Computed values

Formula, System, Theory, Remark, Quadrupole coupling C_Q of ¹¹⁵In [MHz]
a-In-Zn-O (cation ratio In:Zn = 5:1), "In atom (bonded to 6 O; 3.99 Å from the defect) at interstitial H (charge -1; as H on metal; nearest metals In at 1.8 Å, In at 1.9 Å, In at 3.0 Å, In at 3.5 Å and Zn at 3.6 Å)", LAK on r2SCAN geometries, "such values missed their lab check, which had only other elements; a learned potential made the glass; usually not the lowest form at this charge", 173